Simulation summary

| compound | space group | case | functional | remark | result |
|---|---|---|---|---|---|
| a-InGaZnO (In:Ga:Zn = 4:1:1) | - | O atom (bonded to 4 In; 3.96 Å from the defect) at an O vacancy with one H 3.7 Å away (charge -1; as H on metal; the missing O was bonded to 4 In; the metals nearest to the vacant site are Ga at 1.7 Å, In at 1.7 Å, In at 1.8 Å, In at 3.2 Å and Zn at 3.6 Å) | r²SCAN | not checked against measurements; a learned potential made the glass; it may ionize in a larger cell; metals trap two of the electrons, and in HSE06 such forms are almost never as stable as charge +1; without the cell's charged background, about 0.2 eV higher per unit of positive charge; with the core hole its sign may differ | initial-state ΔBE(O 1s) vs. the O mean in the defect-free film -0.01 eV; initial-state chemical shift of the O 1s XPS binding energy from the same atom's defect-free value 0.08 eV |
| SiHCl2–Cl bond-breaking step SiHCl3* → SiHCl2* + Cl* on Si-terminated Mo3Si(110) with 3.7 N(CH3)2 nm⁻² preadsorbed | - | 1.35 nm² of surface per periodic cell | RPBE//rev-vdW-DF2 | the layer rearranges into a higher form than its reference, and a lower one may exist; the barrier may be too high, as the path starts above the reactants' lowest state; the search may have missed a lower arrangement of the layer; a lower path may have been missed; DFT didn't follow the whole path | E_a,rev (from separately adsorbed products) 1.73 eV |
| amorphous In-Ga mixed oxide with a molar In-to-Ga ratio of 2:1 | - | O atom (bonded to 4 In at 2.13 to 2.27 Å), pristine, quenched model 3 | LAK on r2SCAN geometries | such values missed their lab check; a learned potential made the glass; the sign means little, as η is near 1 | ¹⁷O quadrupole coupling C_Q (eQV_zz/h) 2.69 MHz |
| H3O⁺-assisted cleavage of the Si–N bond by HF in water for the SiF3-NHCH3 cluster model of SiCN | - | associative reaction path, 1 M etchant as a preformed complex, 3 added explicit waters | DLPNO-CCSD(T)/CBS//B3LYP-D4 plus ωB97M-V/SMD solvation | this method missed its lab check; no saddle was found, so a constrained structure stands in for it; in ωB97M-V/SMD it lies below a neighboring minimum, so is no barrier from that side | ΔG of TS1 for Si-O bond formation at 25 °C with respect to the separate reactants 27.3 kJ/mol |
| amorphous InGaZnO4 of low density (5.53 g/cm³) | - | Zn atom (with a share of the trapped electrons; neighbours O at 1.98 and 1.98 Å; H at 1.94 Å; nearest metal Ga at 2.49 Å; 1.23 Å from the defect) at an O vacancy holding one H (charge -1; as H on metal; the missing O was bonded to 1 Ga and 2 Zn; nearest metals Zn at 1.2 Å, Zn at 1.8 Å, Ga at 1.9 Å, Zn at 3.3 Å and Ga at 3.8 Å) | r2SCAN ΔSCF | not checked against measurements; a learned potential made the glass; it may ionize in a larger cell; metals trap two of the electrons, and in HSE06 such forms are almost never as stable as charge +1; without the cell's charged background, about 0.2 eV higher per unit of positive charge | Zn 2p BE shift vs. mean Zn BE of the defect-free film -0.25 eV |
| otherwise H-terminated 3C-SiC(001)-(2×1) surface | - | reaction AlCl3(g) → AlCl2* + Cl* (dissociative adsorption) at the two atoms of one dimer (bare Si and bare Si), cell cross-section 1.52 nm² parallel to the surface | HSE06-D3(BJ)//r2SCAN+rVV10 | r2SCAN+rVV10 missed its lab check on barriers; a higher saddle may lie on the way; the saddle covers only a later part of the step | ΔE‡ (from the start of the path) 0.03 eV; apparent barrier referenced to separated reactants -3.19 eV |
| GaN | - | (Li_Ga–Sc_Ga) defect complex, charge -2, Cs symmetry, local vibrational mode: the 2nd highest of 9, mostly of atoms other than the defect's Li | PBEsol at r2SCAN's lattice | may lie within the host's longitudinal optical band | ν_harm 735 1/cm |
| hydroxyl-terminated wurtzite ZnO(0001) with bridging OH at a surface density of 5.6 nm⁻² | - | C atom (in C2H6Al; bonded to 3 H and Al; C-Al 1.96 Å) of reacted AlMe3 (split into C2H6Al (on O) and CH3 (on Zn)), adsorbed at a surface density of 0.92 × 10¹⁴ per cm² | r2SCAN ΔSCF on r2SCAN+rVV10 geometries | its lab check passed, but had no case like this; the slab has an unscreened polarization field; the slab's own field lowers the top's lines by roughly 0.2 eV against the substrate's; other products may be lower | E_B(C 1s) (adsorbate-free surface E_vac = 0, calibrated to one experimental line) 286.44 eV |
| gas-phase reaction Cu(acac) + NH3 → CuH(acac)(NH2) | - | acac: acetylacetonate | transition-state theory with Eckart tunneling on PW6B95-D3(BJ)//ωB97X-D3(BJ) | the same calculation in ωB97M-V missed its lab check on rates; needs a change of spin, so may be far slower; may be far slower at low pressure; a path in another spin may be far faster | log10 of the high-pressure-limit rate constant (cm³ molecule⁻¹ s⁻¹) for the triplet pathway at 100 °C -46.3; log10 of the high-pressure-limit rate constant (cm³ molecule⁻¹ s⁻¹) for the triplet pathway at 200 °C -39.2; log10 of the high-pressure-limit rate constant (cm³ molecule⁻¹ s⁻¹) for the triplet pathway at 300 °C -34.5; log10 of the high-pressure-limit rate constant (cm³ molecule⁻¹ s⁻¹) for the triplet pathway at 400 °C -31.2 |
| surface step SiH2N(C(CH3)(NCH3))(CH3)* → SiHN(C(CH3)(NCH3))(CH3)* + H* on the Ni/Si-terminated NiSi(010) surface (axes b < a < c) | - | - | optB88-vdW//rev-vdW-DF2 | the same calculation in rev-vdW-DF2 missed its lab check; the surface itself rearranges; the saddle is mainly another motion than the bond's breaking | activation energy from the adsorbed reactant 0.12 eV |
| amorphous Ga-Zn mixed oxide with a molar Ga-to-Zn ratio of 5:1 | - | O atom (bonded to 3 Ga and 1 Zn; 2.90 Å from the defect) at an O vacancy (charge 0; the missing O was bonded to 3 Ga and 1 Zn; nearest metals Ga at 1.4 Å, Ga at 1.8 Å, Zn at 2.6 Å, Ga at 2.8 Å and Ga at 3.5 Å) | r²SCAN | not checked against measurements; a learned potential made the glass; includes a lasting rearrangement of the glass; with the core hole its sign may differ | initial-state ΔBE(O 1s) vs. the O mean in the defect-free film -0.06 eV; initial-state chemical shift of the O 1s XPS binding energy from the same atom's defect-free value -0.12 eV |
| cubic In2O3 | - | (Ti_In–V_In) defect complex, first In site 6-coordinate by O, mean 2.18 Å, second In site 6-coordinate by O, mean 2.19 Å, spin-only moments 1 μB (charge +1) and 0 μB (charge 0) | HISS | one charge is never the lowest (negative U); the host also self-traps holes; such barriers missed their lab check, and real ones can be far lower | classical hole capture barrier at charge 0 from the configuration coordinate diagram 0.11 eV; ΔE_b for h⁺ capture (Marcus), initial charge state 0 0.09 eV |
| amorphous In-Zn mixed oxide with a molar In-to-Zn ratio of 5:1 | - | O atom (neighbours In at 2.08 Å (which has 6 O), In at 2.22 Å (6 O), Zn at 2.25 Å (5 O), In at 2.27 Å (6 O)), pristine, quenched model 2, 1 eV broadening, energies calibrated against the measured ZnO peak | r2SCAN with half a core hole | not checked against measurements; a learned potential made the glass | oxygen K-edge photoabsorption cross section at peak 1 of 5 0.98 Mb; cross section at the 2nd of 5 maxima in the O K-edge NEXAFS 0.66 Mb; maximum cross-section of the 3rd of 5 peaks in the O K-edge absorption spectrum 0.76 Mb; O K-edge NEXAFS peak height (absolute cross section, 4th of 5 peaks) 1.08 Mb; O K-edge NEXAFS peak height (absolute cross section, 5th of 5 peaks) 0.46 Mb |
| a-InGaZnO (In:Ga:Zn = 10:1:1) | - | O atom (neighbours Ga at 1.80 Å (which has 4 O), In at 2.07 Å (6 O), In at 2.10 Å (6 O)), pristine, quenched model 6, 1 eV broadening, energies calibrated against the measured ZnO peak | r2SCAN with half a core hole | such values missed their lab check; a learned potential made the glass | oxygen K-edge XAS onset (0.25 Mb cross-section threshold) 532.60 eV; spectral centroid E_c of the oxygen K-edge absorption in the range 528 to 548 eV 538.79 eV; oxygen K-edge absorption peak energy (1st of 5 peaks) 534.4 eV; absorption peak position E_peak at the O K edge (peak 2 of 5) 536.2 eV; position of the 3rd of 5 oxygen K-edge X-ray absorption peaks 538.4 eV; location of the 4th of 5 maxima in the O K-edge absorption cross-section 540.1 eV |
| AlAs | - | (Si_Al–Te_As) defect complex, minimum-energy configuration at every charge state | r²SCAN | not checked against measurements | P_min (q = 0), lowest principal value of the elastic dipole tensor P_ij (P > 0 for expansion) 2.3 eV; median of the three elastic dipole tensor eigenvalues for the defect with charge 0 (positive when the crystal tends to expand) 2.3 eV; largest principal value of the elastic dipole tensor in charge state 0 (positive for lattice expansion) 7.1 eV |
| amorphous SiOₓ with x = 1.5 (modelled as Si44O66) | - | reaction Si-O + NH3 → Si-NH2 + H-O of one molecule with one Si-O bond, at one 1.64 Å bond picked for a low transition state, with the attacked Si bonded to 3 O and 1 Si, and the leaving O to 2 Si at an angle of 141° to the bond | r2SCAN on r2SCAN+rVV10 geometries | not checked against measurements; the glass is a bond-switching model | initial-state energy (molecule next to the bond) referenced to the free gas and the bare glass -0.25 eV |
| rock-salt PbSe | Fm-3m | B_Pb center | DD-RSH-CAM + a hydrogenic model with r2SCAN's band mass | spin-orbit coupling matters here, and is left out; this method missed its lab check | (+/0) CTL above the VBM 0.54 eV; (+/0) CTL below the CBM 0.00 eV |
| initially clean, siloxane-terminated α-quartz SiO2(0001) with 4.9 O/nm² replaced by Cl (2 Cl per O) | - | reaction O(surface) + Cl2(g) → 2 Cl(surface) + 1/2 O2(g), simulation cell with a 1.44 nm² cross-section parallel to the surface | rev-vdW-DF2//r2SCAN+rVV10 | not checked against measurements; a rebuilt layer, which a real surface needn't reach | mean ΔE_rxn from zero up to this coverage 0.37 eV |
| cubic Sc2O3 | - | K_Sc center, Wyckoff 8a site, 6-fold coordinated by O, mean neighbour distance 2.12 Å | r²SCAN | - | number of singly occupied orbitals in the -1 charge state 1; number of singly occupied orbitals in the -2 charge state 0.0 |
| GaSb | F-43m | Mg on Ga's site at the Ga core of the 30° Shockley partial, Burgers vector 1/6⟨112⟩, line along ⟨110⟩, glide plane (111), core structure: glide set, with its core atoms paired along the line, one defect per 17.3 Å of line | r²SCAN | - | nearest-neighbor distance of Mg at the dislocation core, charge state -1 2.77 Å; Löwdin charge on Mg at the dislocation core in charge state -1 1.35 e; separation between the most favourable binding site and the centre of the dislocation core in charge state -1 3.7 Å; Voronoi excess volume, before segregation, of its most favourable core site at charge -1 5.0 % |
| GaP | - | P_Ga center, total magnetization (μB): 0 for q = +2, 1 for q = +1 | r2SCAN + one-dimensional multiphonon theory with HSE06 coupling | such values missed their lab check badly, and real capture can be far faster | direct multiphonon-emission cross section for valence-band hole capture at 300 K, q = +1 2.4e-17 cm² |
| GaAs | - | (Si_As–V_As) defect complex, charge 0, C1 symmetry, local vibrational mode: the highest of 3 | r²SCAN | - | harmonic vibrational frequency shift on substituting ³⁰Si for the defect's ²⁸Si -10.9 1/cm |
| [Sb(C3H2O4)(OH)4]⁻ dissolved in water | - | octahedral, singlet, ligand bound by 2 carboxyl O; ligand, in any protonation state: malonate | ωB97M-V/SMD//B3LYP-D4 with 12 explicit outer waters | - | net intrinsic atomic orbital charge of the outer-sphere water molecules -0.33 e |
| Cr3Si | Pm-3n | antisite disorder, long-range order parameter 0.75, where 1 is ordered and 0 random, begun with parallel moments | r2SCAN on PBEsol geometries | this functional tends to overestimate metals' moments | g(E_F), electronic density of states per atom at the Fermi level 0.72 states/(eV atom); energy per atom relative to the perfect crystal 0.128 eV per atom |
| wurtzite AlN alloyed with B and Gd at 12.5% and 12.5% of the cation sites, respectively | - | zero stress, single Al36B6Gd6N48 SQS, homogeneous polarization switching via the nonpolar h-BN-like phase | LDA | - | P_s = ΔP/2 along the c axis 131.8 μC/cm² |
| Mo in place of one Al atom in the top plane of the Al-terminated NiAl(100) surface | - | - | RPBE on rescaled rev-vdW-DF2 geometries | the same calculation in rev-vdW-DF2 missed its lab check on pure metals | energy change on moving the impurity to this site from an equivalent site 5.7 Å below the surface -0.40 eV |
| Pca2₁ ZrO2 with Ge on 3.12% and Ce on 3.12% of the cation sites | - | σ = 0, single SQS configuration, Zr30GeCeO64 | r2SCAN+rVV10 | not checked against measurements | a-axis length 5.287 Å; cell length b 5.064 Å; c 5.091 Å |
| ZnO:Cd (25 cat%), layered hexagonal structure with the layers fixed flat | - | in-plane lattice fixed to that of wurtzite (0001) at -3% biaxial strain, one Zn36Cd12O48 special quasirandom structure | PBEsol | not checked against measurements | energy referenced to the wurtzite film 314.5 meV per formula unit |
| thermal ALD of Ru on Ru(10-15) from (1-isopropyl-4-methylbenzene)(cyclohexa-1,3-diene)ruthenium and H2 | - | doses: 10 Pa for 2 s then 100 Pa for 10 s, with 5 s purges, chd: 1,3-cyclohexadiene, cymene: p-cymene | a mean-field microkinetic model on rev-vdW-DF2 (worse than guessing on published processes) | this model missed its lab check; every site acts as a step edge in the model; the precursor already loosens a ligand as it lands; the model has no sink for the precursor's carbon, so any that stays limits growth; by-products leave only because the model's crowding weakens their binding; self-limited growth, with solid C favoured; not yet steady | net Ru deposition per ALD cycle at 200 °C 3.6 atoms/nm² |
| transition state of the gas-phase ligand exchange MoH2(EtCp)2 + Zn(C2H5)2 → MoH(C2H5)(EtCp)2 + ZnH(C2H5) | - | reaction path with spin multiplicity 1 | ωB97X-D3(BJ) | - | length of the forming Zn–H bond 1.60 Å; Mayer bond order of the forming Zn-H bond 0.79 |
| antipolar orthorhombic (Pbca) Hf0.75Zr0.25O2 with Y on 12.5% of the cation sites and compensating vacancies on 3.12% of the O sites | - | stress-free, one quasi-random Hf21Zr7Y4O62 cell | r²SCAN | - | shortest cell edge in the pseudocubic setting 5.065 Å; intermediate axis length of the pseudocubic unit cell 5.130 Å; pseudocubic long-axis length 5.262 Å |
| monoclinic As2Se3 | P21/c | Co_i center | DD-RSH-CAM | a lower state may be missing; less sure for a partly filled d or f shell; a charge may not be stable; this method missed its lab check | (2+/+) CTL above the VBM 1.51 eV; (2+/+) CTL below the CBM 0.64 eV; (+/0) CTL above the VBM 1.56 eV; (+/0) CTL below the CBM 0.59 eV |